Computed values

At the r2SCAN+rVV10 level, Cs2GaSb2 [#62] shows a ⟨V_Bader⟩(Cs) of 41.2 Å^3, a ⟨V_Bader⟩(Ga) of 25.8 Å^3 and a ⟨V_Bader⟩(Sb) of 50.5 Å^3. According to DFT (r2SCAN), Al2FeGaHf3Rh2 [#44] has a ⟨V_Bader⟩(Hf) of 13.9 Å^3, a ⟨V_Bader⟩(Fe) of 19.8 Å^3, a ⟨V_Bader⟩(Rh) of 23.9 Å^3, a ⟨V_Bader⟩(Ga) of 16.7 Å^3 and a ⟨V_Bader⟩(Al) of 10.9 Å^3. At the DFT (r2SCAN) level, Zr4AuZn [P4/mmm] shows a ⟨V_Bader⟩(Zr) of 18.6 Å^3, a ⟨V_Bader⟩(Au) of 25.8 Å^3 and a ⟨V_Bader⟩(Zn) of 21.3 Å^3. According to r2SCAN+rVV10, CeS6Tl2U2 [#12] has a ⟨V_Bader⟩(Tl) of 32.3 Å^3, a ⟨V_Bader⟩(Ce) of 20.4 Å^3, a ⟨V_Bader⟩(U) of 20.6 Å^3 and a ⟨V_Bader⟩(S) of 31.4 Å^3.